{"compound": "PdGe/InGaAs2 (110)", "method": "r2SCAN", "specific interfacial energy [J/m²]": 0.72}
{"compound": "CaSi on ZnTe(001)", "method": "r2SCAN", "specific interfacial energy [J/m²]": -0.65}
{"compound": "TaIr on ZnO(000-1)", "method": "r2SCAN", "specific interfacial energy [J/m²]": 1.59}
{"compound": "ReB2/F-terminated diamond (111)", "method": "r2SCAN", "specific interfacial energy [J/m²]": -1.59}